Al1 Br2 Cl2 Cu1 (space group Cm, #8), on the lattice of CuGaCl2Br2 / PBE+D3(BJ) / mean distance from the Al site to its 6 nearest neighbours: 2.450 Å